Computed values

PtZnSn2 [#164] by DFT (PBE) => lattice constant a 4.392 Å, lattice constant c 5.232 Å, density 9.460 g/cm³, mean distance to the nearest neighbour 2.702 Å, shortest distance between two atoms 2.616 Å
WTiO4 [#44] by DFT (PBEsol) => lattice constant a 3.997 Å, lattice constant b 6.561 Å, lattice constant c 7.315 Å
NiCoSi4 [R-3m] by DFT (PBE) => lattice constant a 3.805 Å, lattice constant c 18.65 Å, density 4.898 g/cm³, mean distance to the nearest neighbour 2.311 Å, shortest distance between two atoms 2.295 Å
Al4GeO8 [#12] by DFT (r2SCAN) => lattice constant a 11.71 Å, lattice constant b 2.913 Å, lattice constant c 9.145 Å, density 3.990 g/cm³, mean distance to the nearest neighbour 1.794 Å, β of the conventional cell 124.6 °; vs measured: Al4GeO8 (phase not stated): density 3.63 g/cm³
GeSi5 [#12], substitutional arsenic impurity at the silicon site (As_Si) (site 4 of 5), with 10% arsenic by DFT (PBEsol) => lattice constant a 14.35 Å, lattice constant b 3.903 Å, lattice constant c 9.212 Å, mean distance from the doped site to its 4 nearest neighbours 2.435 Å, change in volume per atom 1.030 %
BaSi2 [#191], substitutional yttrium impurity at the barium site (Y_Ba), 1 in every 12 substituted by DFT (PBEsol) => lattice constant a 4.100 Å, lattice constant c 4.919 Å, mean distance from the doped site to its 12 nearest neighbours 3.316 Å, change in volume per atom -1.900 %
2H-WSe2, ε_biaxial = +4.5%, strain plane (0001) by PBE+D3(BJ) => lattice constant a 3.428 Å, lattice constant c 12.58 Å; vs measured: unstrained WSe2 (2H, P63/mmc): a = 3.282, c = 12.937 Å
beta-Si3N4, substitutional selenium impurity at the nitrogen site (Se_N) (site 2 of 2), 1 in every 16 substituted by DFT (PBE) => lattice constant a 7.821 Å, lattice constant c 2.960 Å, mean distance from the doped site to its 3 nearest neighbours 2.301 Å, change in volume per atom 5.462 %
Ga2SeS [#160], substitutional chlorine impurity at the sulfur site (Cl_S) (site 1 of 2), 1 in every 8 substituted by r2SCAN+D3(BJ) => lattice constant a 3.679 Å, lattice constant c 47.22 Å, mean distance from the doped site to its 3 nearest neighbours 2.641 Å, change in volume per atom 0.470 %
CoCuSn2 [P-3m1] by DFT (PBEsol) => lattice constant a 3.980 Å, lattice constant c 5.037 Å, density 8.650 g/cm³, mean distance to the nearest neighbour 2.545 Å, shortest distance between two atoms 2.519 Å
MgCrO4 [#63], substitutional niobium impurity at the chromium site (Nb_Cr), with 16.7% niobium by DFT (PBEsol) => lattice constant a 5.523 Å, lattice constant b 8.396 Å, lattice constant c 6.371 Å, mean distance from the doped site to its 4 nearest neighbours 1.841 Å, change in volume per atom 1.840 %
NaAlSi [#129] by DFT (r2SCAN) => lattice constant a 4.105 Å, lattice constant c 7.308 Å; vs measured: a = 4.122, c = 7.363 Å (anti-PbFCl type, single crystal, single-crystal XRD)
NiMoP2 [#194], substitutional manganese impurity at the molybdenum site (Mn_Mo), 1 in every 8 substituted by DFT (PBE) => lattice constant a 3.346 Å, lattice constant c 11.12 Å, mean distance from the doped site to its 8 nearest neighbours 2.489 Å, change in volume per atom -0.568 %
Ga2AlP3 [#156] by DFT-LDA => lattice constant a 3.827 Å, lattice constant c 9.372 Å
2H-MoTe2 [P63/mmc], I substituting for Te, 1 in 16 by rev-vdW-DF2 => lattice constant a 3.536 Å, lattice constant c 14.01 Å, mean distance from the doped site to its 3 nearest neighbours 2.773 Å, change in volume per atom -0.151 %
In6Ga2Se5S3 [#156], substitutional lead impurity at the indium site (Pb_In) (site 4 of 6), with 16.7% lead by PBE+D3(BJ) => lattice constant a 3.903 Å, lattice constant c 32.59 Å, mean distance from the doped site to its 4 nearest neighbours 2.829 Å, change in volume per atom 0.231 %